Calculated properties

When Cs2Ge3Cl8 (C2/m, no. 12) is calculated with r²SCAN+rVV10 shifted to the HSE06 gap, the refractive index at 589 nm (at 4° from a) is 1.98, the refractive index at 589 nm (along b) is 1.98 and the refractive index at 589 nm (nearly perpendicular to the ab plane) is 2.04.

When MgTi2O4 (P1, no. 1) is calculated with r²SCAN+U shifted to the HSE06 gap, the refractive index at 589 nm (nearly perpendicular to the ac plane) is 2.23, the refractive index at 589 nm (at 38° from a) is 2.48 and the refractive index at 589 nm (at 8° from c) is 2.58.

We ran r²SCAN shifted to the HSE06 gap+SOC on Fr2PoBr2Cl4 (I4/mmm, no. 139) and found that its refractive index at 589 nm (across c) is 2.12 and its refractive index at 589 nm (along c) is 2.38.

We ran r²SCAN shifted to the HSE06 gap on Ba5Ru2O10 (P63/mmc) and found that its refractive index at 589 nm (across c) is 2.34 and its refractive index at 589 nm (along c) is 2.55.

We ran r²SCAN+U shifted to the HSE06 gap on Na2CoTiF8 (Cmmm) and found that its refractive index at 589 nm (along a) is 1.54, its refractive index at 589 nm (along b) is 1.48 and its refractive index at 589 nm (along c) is 1.55.

When CsRbMgPb (Ama2, no. 40) is calculated with r²SCAN shifted to the HSE06 gap+SOC, the refractive index at 589 nm (along a) is 2.94, the refractive index at 589 nm (along b) is 2.64 and the refractive index at 589 nm (along c) is 2.18.

We ran r²SCAN+rVV10 shifted to the HSE06 gap on Ba2ZnTeSe5 (Cmc2_1, no. 36) and found that its refractive index at 589 nm (along a) is 5.15, its refractive index at 589 nm (along b) is 3.52 and its refractive index at 589 nm (along c) is 3.85.

We ran r²SCAN shifted to the HSE06 gap on Pb2P2O7 (P-1) and found that its refractive index at 589 nm (at 45° from c) is 1.91, its refractive index at 589 nm (at 20° from b) is 1.91 and its refractive index at 589 nm (at 44° from a) is 1.93.

When LuCo(CO3)2 (R-3) is calculated with r²SCAN+U shifted to the HSE06 gap, the refractive index at 589 nm (across c) is 2.02 and the refractive index at 589 nm (along c) is 1.78.

When SmHoCl3 (C2/m, no. 12) is calculated with r²SCAN+rVV10 shifted to the HSE06 gap, the refractive index at 589 nm (at 11° from a) is 1.87, the refractive index at 589 nm (at 38° from c) is 2.78 and the refractive index at 589 nm (along b) is 3.82.

We ran r²SCAN+rVV10 shifted to the HSE06 gap on Rb2CuHCl6 (I4/mmm, no. 139) and found that its refractive index at 589 nm (across c) is 3.38 and its refractive index at 589 nm (along c) is 2.02.

When CuScSnSe3 (Cmcm, no. 63) is calculated with r²SCAN shifted to the HSE06 gap, the refractive index at 589 nm (along a) is 4.31, the refractive index at 589 nm (along b) is 4.17 and the refractive index at 589 nm (along c) is 4.36.

When RbPbScF6 (Imma) is calculated with r²SCAN shifted to the HSE06 gap, the refractive index at 589 nm (along a) is 1.56, the refractive index at 589 nm (along b) is 1.60 and the refractive index at 589 nm (along c) is 1.58.

When La3O3(PO4) (C2/m) is calculated with r²SCAN shifted to the HSE06 gap, the refractive index at 589 nm (along b) is 1.83, the refractive index at 589 nm (at 45° from a) is 1.87 and the refractive index at 589 nm (at 26° from c) is 1.87.

When Tl2PaU2Se6 (C2/m, no. 12) is calculated with r²SCAN+rVV10 shifted to the HSE06 gap, the refractive index at 589 nm (along a) is 2.16, the refractive index at 589 nm (along b) is 2.19 and the refractive index at 589 nm (perpendicular to the ab plane) is 2.77.

We ran r²SCAN shifted to the HSE06 gap on Ca2GaIrO6 (C2/m, no. 12) and found that its refractive index at 589 nm (at 39° from c) is 1.62, its refractive index at 589 nm (at 24° from a) is 1.85 and its refractive index at 589 nm (at 37° from b) is 2.72.

We ran r²SCAN+rVV10 shifted to the HSE06 gap on Cs2Sn3Sb2S10 (P2_1/c, no. 14) and found that its refractive index at 589 nm (at 6° from a) is 2.53, its refractive index at 589 nm (along b) is 2.57 and its refractive index at 589 nm (nearly perpendicular to the ab plane) is 2.62.

We ran r²SCAN shifted to the HSE06 gap+SOC on UO2(IO3)2 (P2_1/c, no. 14) and found that its refractive index at 589 nm (at 58° from c) is 1.90, its refractive index at 589 nm (at 30° from a) is 2.07 and its refractive index at 589 nm (along b) is 2.10.

When LiAgMnCl6 (P-31c) is calculated with r²SCAN+U shifted to the HSE06 gap, the refractive index at 589 nm (across c) is 1.53 and the refractive index at 589 nm (along c) is 1.07.

We ran r²SCAN+U shifted to the HSE06 gap on ZnMnSiO4 (Cmcm, no. 63) and found that its refractive index at 589 nm (along a) is 1.80, its refractive index at 589 nm (along b) is 1.84 and its refractive index at 589 nm (along c) is 1.83.

When Sr2Fe3Sb(PO4)6 (R3) is calculated with r²SCAN+U shifted to the HSE06 gap, the refractive index at 589 nm (across c) is 1.75 and the refractive index at 589 nm (along c) is 1.78.

We ran r²SCAN shifted to the HSE06 gap+SOC on K4TlBr5 (I4/m, no. 87) and found that its refractive index at 589 nm (across c) is 1.78 and its refractive index at 589 nm (along c) is 1.83.

We ran r²SCAN+U shifted to the HSE06 gap on Na4CoTeO6 (P2/c, no. 13) and found that its refractive index at 589 nm (nearly perpendicular to the bc plane) is 1.77, its refractive index at 589 nm (along b) is 1.81 and its refractive index at 589 nm (at 7° from c) is 1.83.

We ran r²SCAN shifted to the HSE06 gap on Ge2N3H (Cmc2_1, no. 36) and found that its refractive index at 589 nm (along a) is 2.00, its refractive index at 589 nm (along b) is 2.03 and its refractive index at 589 nm (along c) is 2.02.